When hexagonal Ag2AuSb (#187) is calculated with PBEsol+D3(BJ), the DOS within ~0.2 eV of E_F is 0.330 states/eV per atom. When Ti2Cd (I4/mmm) is calculated with rVV10, the DOS within ~0.2 eV of E_F is 0.699 states/eV per atom and the average v_F is 2.660 10⁵ m/s. We ran rev-vdW-DF2 on hexagonal Ga2NP (#187) (remark: doubtful) and found that its DOS within ~0.2 eV of E_F is 0.084 states/eV per atom. When AuBe5-type Cu5Lu is calculated with PBE, the DOS within ~0.2 eV of E_F is 0.536 states/eV per atom. We ran PBE on In2S (Pn-3m) and found that its DOS within ~0.2 eV of E_F is 0.950 states/eV per atom. We ran r²SCAN+D3(BJ) on trigonal MoNbSe3Te (#156) and found that its DOS within ~0.2 eV of E_F is 0.526 states/eV per atom. When Ag (R-3m) (at 8 GPa) is calculated with WC, the DOS within ~0.2 eV of E_F is 0.271 states/eV per atom and the average v_F is 13.03 10⁵ m/s. We ran LDA on cubic Al3Co (#221) (+2.4% [111] uniaxial strain) and found that its DOS within ~0.2 eV of E_F is 0.390 states/eV per atom, its energy difference ΔE with respect to the unstrained lattice is 4.064 meV per atom and its applied uniaxial stress (σ > 0 for tension) is 3.962 GPa. When tetragonal FeO6Pb2Sb (#123) (under 4 GPa) is calculated with optB88-vdW, the DOS within ~0.2 eV of E_F is 0.282 states/eV per atom, the degree of spin polarisation around E_F is -66.51 % and the largest on-site spin moment is 3.606 μ_B. We ran LDA on TaSiCSn (Pmm2) (remark: doubtful) and found that its DOS within ~0.2 eV of E_F is 0.541 states/eV per atom. When tetragonal Lu2NP (#123) is calculated with WC, the DOS within ~0.2 eV of E_F is 0.075 states/eV per atom. When Zr2TaNbN4 (Pmm2) (+1% biaxial strain in the (001) plane) is calculated with LDA, the DOS within ~0.2 eV of E_F is 0.332 states/eV per atom. We ran r2SCAN on hexagonal TeY (#187) and found that its DOS within ~0.2 eV of E_F is 1.321 states/eV per atom and its average v_F is 2.760 10⁵ m/s. When CrS2 (P-3m1) is calculated with LDA, the DOS within ~0.2 eV of E_F is 0.734 states/eV per atom, the average v_F is 2.441 10⁵ m/s, the degree of spin polarisation around E_F is 83.71 % and the largest on-site spin moment is 2.117 μ_B. When tetragonal C2Co3Fe3Mg2 (#99) (+1% [110] uniaxial strain) is calculated with LDA, the DOS within ~0.2 eV of E_F is 0.816 states/eV per atom, the degree of spin polarisation around E_F is -61.45 % and the largest on-site spin moment is 1.369 μ_B. When trigonal C3Nb2Si3Sn2 (#156) (in the unit cell of Ge2Si3C3Sn2) is calculated with LDA, the DOS within ~0.2 eV of E_F is 0.810 states/eV per atom. When monoclinic N3NbTa5 (#8) ((001) in-plane biaxial strain of +1%) is calculated with PBE, the DOS within ~0.2 eV of E_F is 0.353 states/eV per atom, the energy difference ΔE with respect to the unstrained lattice is 3.963 meV per atom and the average in-plane stress (tensile positive) is 4.703 GPa. We ran LDA on rhombohedral AuCuNi4Sn2 (#166) (-1.5% [11-20] uniaxial strain) and found that its DOS within ~0.2 eV of E_F is 0.488 states/eV per atom, its energy difference ΔE with respect to the unstrained lattice is 0.310 meV per atom and its applied uniaxial stress (σ > 0 for tension) is -0.282 GPa. We ran LDA on hexagonal CoSiTi (#189) and found that its DOS within ~0.2 eV of E_F is 0.767 states/eV per atom. We ran WC on rhombohedral CoPd (#166) and found that its DOS within ~0.2 eV of E_F is 1.102 states/eV per atom, its average v_F is 3.522 10⁵ m/s, its degree of spin polarisation around E_F is -74.44 % and its largest on-site spin moment is 1.927 μ_B. As measured, CoPd (phase not stated) has an ordered moment of 1.97 μB (for Co, neutron diffraction). We ran LDA on trigonal BIn2P3 (#156) and found that its DOS within ~0.2 eV of E_F is 0.030 states/eV per atom. When rock-salt LaTe is calculated with WC, the DOS within ~0.2 eV of E_F is 0.682 states/eV per atom and the average v_F is 6.526 10⁵ m/s. When orthorhombic Cr2IP (#31) is calculated with LDA, the DOS within ~0.2 eV of E_F is 0.667 states/eV per atom and the largest on-site spin moment is 3.413 μ_B. We ran AM05 on tetragonal MoN2V (#123) and found that its DOS within ~0.2 eV of E_F is 0.813 states/eV per atom and its average v_F is 3.970 10⁵ m/s. We ran LDA on tetragonal B2HfTa (#123) and found that its DOS within ~0.2 eV of E_F is 0.308 states/eV per atom and its average v_F is 7.828 10⁵ m/s. We ran PBEsol on monoclinic Ge2NiPd (#11) (under biaxial strain of +3% in the (001) plane, other dimensions fixed) and found that its DOS within ~0.2 eV of E_F is 0.322 states/eV per atom. When niccolite (AsNi) (initially P63/mmc) is calculated with PBEsol, the DOS within ~0.2 eV of E_F is 0.567 states/eV per atom, the average v_F is 5.381 10⁵ m/s and the ΔE (vs. Cmc21 phase) is 3.95 meV per atom. We ran optB88-vdW on Ir (Fd-3m) and found that its DOS within ~0.2 eV of E_F is 1.837 states/eV per atom and its energy relative to fcc is 737.8 meV per atom. When body-centered cubic Mo is calculated with r²SCAN+rVV10, the DOS within ~0.2 eV of E_F is 0.559 states/eV per atom, the average v_F is 8.463 10⁵ m/s, the Hill shear modulus is 131.2 GPa, the polycrystalline Young's modulus (Hill) is 340.2 GPa, the elastic stiffness coefficient c11 is 506.1 GPa and the elastic stiffness coefficient c12 is 166.1 GPa. When it is measured, the shear modulus is 117 GPa (297 K), the Young's modulus is 324 GPa (bcc), the C11 is 463 GPa (single crystal, 293 K) and the C12 is 176 GPa (bcc, single crystal, 298 K). When Hf2MoSi6 (I4/mmm) is calculated with r2SCAN, the DOS within ~0.2 eV of E_F is 0.310 states/eV per atom. We ran PBE on FeCuSbAs (P3m1) and found that its DOS within ~0.2 eV of E_F is 0.751 states/eV per atom and its average v_F is 3.065 10⁵ m/s. When cubic LuNi4Sn (#216) is calculated with PBE, the DOS within ~0.2 eV of E_F is 0.840 states/eV per atom.